compound	case	functional	remark	electron affinity [eV]
MoSSe	sheet	SCAN	doubtful	4.6
Sb2SeTe2	two-dimensional (2D) nanosheet, biaxially strained in plane by -1%	GGA-PBE	doubtful	4.6
ordered GaSe0.5S0.5	two-dimensional (2D) nanosheet	GGA-PBE	-	3.9
InScTe3	two-dimensional (2D) nanosheet	HSEsol	doubtful	4.7
SnHgBi4Te8	two-dimensional (2D) nanosheet	PBEsol+D3(BJ)	doubtful	5.1
ordered SnS1.25Se0.75	two-dimensional (2D) nanosheet, biaxially strained in plane by +1.2%	r²SCAN	doubtful	5.2
ordered In0.5Ga0.5S0.5Se0.5	two-dimensional (2D) nanosheet, biaxially strained in plane by +0.5%	r²SCAN	-	4.2
GeBiSbTe4	sheet, -1% biaxial strain in its plane	r2SCAN+rVV10	doubtful	4.1